Computed values

Task: estimate the r2SCAN+rVV10 result for one Kr atom in a-MgAl₂O₄ (at one cell's bottleneck, in a ring of 4 Al, 2 Mg and 6 O atoms, centred 1.55 Å from the nearest atom of the undisturbed glass, closest contact Kr to Al 2.59 Å, at the transition state) (remark: a learned potential made the glass; bonds of the glass change; a lower path may be missing).
Answer: harmonic wavenumber of the guest with the glass held still (highest mode) 220 cm-1 and harmonic wavenumber of the guest with the glass held still (2nd highest mode) 170 cm-1

Q: What does r2SCAN+rVV10 give for one HF molecule in amorphous GeS2 (at one cell's bottleneck, centred 3.3 Å from the nearest atom of the undisturbed glass, closest contact H to S 2.70 Å, at the transition state) (remark: a learned potential made the glass)?
A: The harmonic wavenumber of the guest with the glass held still (highest mode) is 3950 cm-1, the harmonic wavenumber of the guest with the glass held still (2nd highest mode) is 230 cm-1, the harmonic wavenumber of the guest with the glass held still (3rd highest mode) is 100 cm-1, the harmonic wavenumber of the guest with the glass held still (4th highest mode) is 60 cm-1 and the harmonic wavenumber of the guest with the glass held still (5th highest mode) is 30 cm-1.

Q: What does r2SCAN+rVV10 give for one N2 molecule in a-ZrSiO₄ (guest stationary in the most stable position of one cell, its centre 2.25 Å from the nearest atom of the empty glass, nearest guest–host pair N–O at 2.49 Å) (remark: a learned potential made the glass)?
A: The harmonic wavenumber of the guest with the glass held still (highest mode) is 2500 cm-1, the harmonic wavenumber of the guest with the glass held still (2nd highest mode) is 290 cm-1, the harmonic wavenumber of the guest with the glass held still (3rd highest mode) is 280 cm-1, the harmonic wavenumber of the guest with the glass held still (4th highest mode) is 220 cm-1, the harmonic wavenumber of the guest with the glass held still (5th highest mode) is 190 cm-1 and the harmonic wavenumber of the guest with the glass held still (6th highest mode) is 140 cm-1.

Task: estimate the r2SCAN+rVV10 result for one He atom in silicon-rich a-SiN:H ([H] = 13 at.%, cell composition Si₅₂N₅₆H₁₆) (at one cell's bottleneck, in a ring of 6 Si and 4 N atoms, centred 1.85 Å from the nearest atom of the undisturbed glass, closest contact He to N 2.12 Å, at the transition state) (remark: the glass is a bond-switching model).
Answer: harmonic wavenumber of the guest with the glass held still (highest mode) 770 cm-1 and harmonic wavenumber of the guest with the glass held still (2nd highest mode) 310 cm-1